Computed values

Crystal; Space group; Case; measured; Method; Bulk modulus [GPa]
TiNbCN; Pmm2; -; -; MACE-MPA-0 (machine-learned potential); 274
LaAlB2O6; R-3; -; -; GGA-PBEsol; 160
YIrP2; I-4m2; -; -; HSE06; 149
NaZnSb; F-43m; -; -; BEEF-vdW; 31
PdAu; Pmma; -; -; r²SCAN; 168
Zr3Ag2PdAl3; P-62m; -; -; SevenNet-l3i5 (machine-learned potential); 116
ZrPt2Ga; P6_3/mmc; -; -; HSE06; 194
Cs2RbTlF4; P2/m; -; -; vdW-DF2; 28
Ti2VMoSi4; Pmm2; -; -; GGA-PBEsol; 169
BeMg3Se4; I-42m; -; -; MACE-MPA-0 (machine-learned potential); 54
B2 YZn; Pm-3m; at 2 GPa; YZn (Pm-3m) at ambient pressure: bulk modulus 62 GPa; GGA-PBEsol; 74
Sn3GeSe4; Cm; -; -; LDA; 20
Sc2TiSnO7; Cm; -; -; MACE-MPA-0 (machine-learned potential); 124
Mg2Si2P3Sb; C2; -; -; PET-OMat-S (machine-learned potential); 62
MgHfAg2; Fm-3m; -; -; GGA-PBEsol; 109
YNi4Sn; Cmmm; -; -; GGA-PBEsol; 151
B5P3AsSb; R3m; -; -; PET-OMat-S (machine-learned potential); 133
Mg2Cd2SSe2Te; Amm2; -; -; r²SCAN; 48
Ca2CdBr6; C2/m; -; -; SevenNet-l3i5+D3(BJ) (machine-learned potential); 15
ZrCoPtZn; F-43m; -; -; HSE06; 153
PdPtBr6; R-3; -; -; GGA-PBEsol; 39
Tl3OCl; C2/m; -; -; rVV10; 27
LaZnGa; P4/nmm; -; -; PET-OMAD-S (machine-learned potential); 63
NiCo2Ga3; P4/mmm; -; -; HSE06; 191
Ga2Al5Sb7; R3m; -; -; GGA-PBEsol; 53
InNiSb; F-43m; -; -; MACE-MPA-0 (machine-learned potential); 72
Ta2NbW3C3; P3m1; -; -; PET-OMat-S (machine-learned potential); 262
AgIn3P2Te2; P-4m2; -; -; LDA; 59
MgSnP2; I-42d; -; -; r²SCAN; 63
GeGaSbSe; P3m1; -; -; BEEF-vdW; 16
Hf2TaSe4Te2; C2/m; -; -; r2SCAN+D3(BJ); 30
Ta2VMo2; R-3m; -; -; PET-MAD-S 1.6 (machine-learned potential); 170